DFT results

When an unsupported (001) nanosheet comprising 6 cationic layers of m-ZrO2 (P21/c) (2×1 cell, bare, Ta–N codoped (1 Ta for Zr, 1 N for O) per 54 Å² cell, dopants in the second cation layer) is calculated with one-shot HSE06 on r2SCAN+rVV10 orbitals and geometries (remark: not checked against measurements), the doping energy with monoclinic TaON as Ta reservoir and monoclinic ZrO2 as product phase is 0.321 eV per Ta.